Calculated properties

- B1 Hf4 N2 [No. 63], Hᵢ[0] center, supercell of 42 atoms: DFT (PBEsol) (remark: doubtful: the average over energy may be far from the value at the Fermi level itself, and can even change the other way) density of states within about 0.4 eV of the Fermi level 0.345 states/eV per atom
- Mg-Y-Cu compound Mg₂YCu₉ [No. 12], Va_Mg[0] center, supercell of 36 atoms: HSE12 density of states within about 0.4 eV of the Fermi level 0.298 states/eV per atom
- Ge3 Si5 Sn4 [No. 25]: hybrid DFT (HSE06) density of states within about 0.4 eV of the Fermi level 0.039 states/eV per atom
- CsCl-type uranium arsenide, Si_As center, 1/16 substitution: DFT (PBEsol) density of states within about 0.4 eV of the Fermi level 2.218 states/eV per atom, spin polarisation near the Fermi level 75.64 %, net spin moment of the cell 41.83 μB, largest spin moment on one atom 2.156 μB